First-principles data

* In-Zn-O in the amorphous phase (In:Zn at. ratio 1:1), O atom (bonded to 2 In and 2 Zn; 3.89 Å from the defect) at interstitial H (charge +1; as a hydroxyl; nearest metals Zn at 2.5 Å, Zn at 2.6 Å, Zn at 2.6 Å, Zn at 2.7 Å and Zn at 2.7 Å): r²SCAN (remark: not checked against measurements; a learned potential made the glass; the structure isn't a minimum in HSE06; includes a lasting rearrangement of the glass; without the cell's charged background, about 0.2 eV higher per unit of positive charge; with the core hole its sign may differ) initial-state oxygen 1s core-electron binding energy minus its mean value in the film without defects 0.11 eV, initial-state chemical shift of the O 1s XPS binding energy from the same atom's defect-free value -0.04 eV
* In-Ga-O in the amorphous phase (In:Ga at. ratio 3:1), O atom (of a hydroxyl; neighbours Ga at 2.12 Å (which has 5 O), In at 2.23 Å (5 O), In at 2.25 Å (5 O); H at 0.989 Å; 0.99 Å from the defect) at interstitial H (charge +1; as a hydroxyl; nearest metals In at 2.4 Å, Ga at 2.6 Å, In at 2.7 Å, In at 2.9 Å and Ga at 3.2 Å): r²SCAN (remark: not checked against measurements; a learned potential made the glass; without the cell's charged background, about 0.2 eV higher per unit of positive charge; with the core hole its sign may differ) initial-state oxygen 1s core-electron binding energy minus its mean value in the film without defects 1.65 eV, initial-state chemical shift of the O 1s XPS binding energy from the same atom's defect-free value 1.69 eV
* amorphous In-Ga oxide (In:Ga = 1:1), O atom (of a hydroxyl; neighbours In at 2.26 Å (which has 6 O), In at 2.28 Å (5 O), In at 2.33 Å (6 O); H at 0.980 Å; 0.98 Å from the defect) at interstitial H (charge +1; as a hydroxyl; nearest metals In at 2.7 Å, In at 2.7 Å, Ga at 2.8 Å, In at 2.8 Å and In at 2.9 Å): r²SCAN (remark: not checked against measurements; a learned potential made the glass; includes a lasting rearrangement of the glass; without the cell's charged background, about 0.2 eV higher per unit of positive charge; with the core hole its sign may differ) initial-state oxygen 1s core-electron binding energy minus its mean value in the film without defects 0.88 eV, initial-state chemical shift of the O 1s XPS binding energy from the same atom's defect-free value 1.35 eV
* amorphous InGaZnO_x (In/Ga/Zn molar ratio 1/2/1), O atom (bonded to 2 Ga and 1 Zn; 3.74 Å from the defect) at interstitial H (charge -1; as a hydroxyl; nearest metals Zn at 2.3 Å, Zn at 2.4 Å, Ga at 2.5 Å, In at 2.7 Å and In at 3.0 Å): r²SCAN (remark: not checked against measurements; a learned potential made the glass; metals trap two of the electrons, and in HSE06 such forms are almost never as stable as charge +1; without the cell's charged background, about 0.2 eV higher per unit of positive charge; with the core hole its sign may differ) initial-state oxygen 1s core-electron binding energy minus its mean value in the film without defects 0.18 eV, initial-state chemical shift of the O 1s XPS binding energy from the same atom's defect-free value -0.05 eV